Simulation summary

Crystal & Symmetry & Case & Method & ΔE$_{sub}$ [eV] \\
\hline
Cd$_{2}$HgTe$_{3}$ & #6 & In-for-Cd substitution (InCd) (site 4 of 4), 1/8 substitution & SevenNet-0 (machine-learned potential) & 0.17 \\
HfTiIr2Si4 & Pm & Pd substituting for Ir (site 1 of 2), 1 in 8 & GGA-PBEsol & -0.07 \\
Ag$_{6}$InSn & #25 & Ge-for-In substitution (GeIn), 1/4 substitution & r2SCAN+rVV10 & 0.42 \\
Hf$_{3}$Sn$_{3}$N$_{8}$ & #166 & Sb-for-Sn substitution (SbSn) (6-fold site), 1/6 substitution & GGA-PBEsol & 0.78 \\